Calculated properties

At the r²SCAN level, the (10-11) surface of Ti3CrCo6Si2 (P3m1) shows a surface energy of 2.49 J m⁻².

At the r2SCAN+U level, the (10-3) surface of CuNi9O10 (P-1) shows a surface energy of 1.06 J m⁻².